Computed values

Within GGA-PBEsol, TaCo<sub>2</sub>In (space group Fm-3m) is found to have a formation energy of -0.1 eV per atom.
platinum(IV) sulfide (space group P6<sub>3</sub>mc) was studied in PET-MAD-S 1.6+D3(BJ) (machine-learned potential), where its formation energy equals -0.5 eV per atom. Measurements on PtS2 (P-3m1) find a formation enthalpy of -26 kcal/mol, or -0.376 eV/atom (298 K).
Cu<sub>2</sub>AgNi<sub>3</sub>O<sub>6</sub> (space group C2/m) was studied in GGA-PBEsol, where its formation energy equals -0.5 eV per atom.
Sn<sub>2</sub>SeTe (space group Pmm2) was studied in optPBE-vdW, where its formation energy equals -0.4 eV per atom.